Calculations on the (10-14) surface of Ta4C3 (R3m) with DFT (r2SCAN) yield an E_surf of 2.75 J m-2.
Calculations on Pd3In7 (Im-3m) with DFT (r2SCAN) yield a volume per atom of 21.4 Å^3/atom.